First-principles data

Calculations on a Zn atom (in C2H5Zn; bonded to C, and to 4 Cu of the surface) of the adsorbed product of the step ZnEt2 → ZnEt* + Et* on adsorbate-free Cu (100) facet (coverage 0.99 per nm²) with r²SCAN+rVV10 (remark: the product may have lower forms) yield a Zn–C bond length of 1.97 Å, a shortest adsorbate–surface Zn–Cu distance of 2.50 Å, a longest Zn–Cu bond length to the surface of 2.53 Å and a height relative to the topmost heavy atom of the surface before adsorption of 1.8 Å.

Calculations on a Zn atom (in C2H5Zn; bonded to C, and to 3 Ni of the surface) of the adsorbed product of the step ZnEt2 → ZnEt* + Et* on bare Ni(111) (coverage 1.20 per nm²) with r²SCAN+rVV10 (remark: the product may have lower forms) yield a Zn–C bond length of 1.96 Å, a shortest adsorbate–surface Zn–Ni distance of 2.44 Å, a longest Zn–Ni bond length to the surface of 2.45 Å and a height relative to the topmost heavy atom of the surface before adsorption of 2.0 Å.

With r²SCAN+rVV10, we obtain for a Zn atom (in C2H5Zn; bonded to C, and to C of the surface) of the adsorbed product of the step C-H* + ZnEt2 → C-ZnEt* + C2H6 on diamond(111), with one H on each top C atom (coverage 1.14 per nm²) (remark: the product may have lower forms) a Zn–C bond length of 1.94 Å, an interatomic distance of the Zn-C bond (adsorbate to substrate) of 1.97 Å and a height relative to the topmost heavy atom of the surface before adsorption of 2.0 Å.

Calculations on a Zn atom (in C2H5Zn; bonded to C, and to 3 O of the surface) of the adsorbed product of the step O-H* + ZnEt2 → O-ZnEt* + C2H6 on TiN(111), with a full layer of O in the places of the next N, and H on one O in three (coverage 1.08 per nm²) with r²SCAN+rVV10 (remark: an idealized termination; the product may have lower forms) yield a Zn–C bond length of 1.93 Å, a shortest adsorbate–surface Zn–O distance of 1.96 Å, a longest Zn–O bond length to the surface of 2.27 Å and a height relative to the topmost heavy atom of the surface before adsorption of 1.3 Å.

With r²SCAN+rVV10, we obtain for a Zn atom (bonded to 2 C, and to 2 Ru of the surface) of intact adsorbed ZnMe2 on adsorbate-free Ru (0001) facet (coverage 0.99 per nm²) (remark: at best metastable, as a reacted form is lower) a Zn–C bond length of 1.98 Å, an interatomic distance of the Zn-Ru bond (adsorbate to substrate) of 2.51 Å and a height relative to the topmost heavy atom of the surface before adsorption of 2.1 Å.